DFT results

With DFT (PBEsol), we obtain for Ge at the Σ3 (110) twist grain boundary in bcc Mo (one solute atom per 0.84 nm²) (remark: the same calculation in r2SCAN missed its lab check) a segregation energy from a substitutional site in bulk Mo (negative if bound) (most stable site) of -0.16 eV. Calculations on Zn at the Mo(110)/TiN(001) coincidence interface (one solute atom per 0.84 nm², matched at 12:10 surface cells, rotated by 26.2°, TiN strained by -1.9% and -4.1%) with RPBE (remark: not checked against measurements; an idealized interface, with no sites tried inside the TiN) yield a segregation energy from a substitutional site in bulk Mo (negative if bound) (most stable site) of -0.49 eV.